First-principles data

With B3LYP-D4/C-PCM, we obtain for the first transition state in the aqueous cleavage of the Si-N bond of SiF3-NHSiH3 (a cluster model of silicon nitride) by OH⁻ with N(CH3)4⁺ (3 further explicit waters, etchant at 1 mol/L, its parts already together, associative path; at this point: Si-O forms and H transfer) a length of the Si–N bond to the leaving group of 1.661 Å, an unsigned wavenumber of the imaginary mode of 54 1/cm, an internuclear distance of the nascent Si–O bond of 2.940 Å and a ∠(incoming group···central atom–leaving group) of 80 degrees.

Calculations on Be on Si's site in alpha-quartz SiO2 (space group P3221) (charge -1, spin 1/2, about C1 symmetry, nucleus: O with 1 Si at 1.61 Å and 1 Be at 1.65 Å, with the most spin) with DD-PBE0 on HSE06 geometries (remark: the sign means little, as η is near 1) yield a ¹⁷O NQCC of 8.37 MHz.

With B2GP-PLYP-D3(BJ)//ωB97X-D3(BJ), we obtain for the gas-phase ion-pair formation e⁻ + InHEt2 → InEt2⁺ + H⁻ + e⁻ (remark: not checked against measurements) a thermochemical threshold at 0 K of 7.99 eV.

With HSE06-D3(BJ) on r²SCAN+rVV10 geometries, we obtain for the AbC BcA stacking configuration of the parallel PtSe2-on-HfS2 bilayer (site order bottom to top, uppercase = anion, coherently strained layers) (remark: not checked against measurements) an electrostatic potential difference (vacuum above minus vacuum below) of -8.1 mV.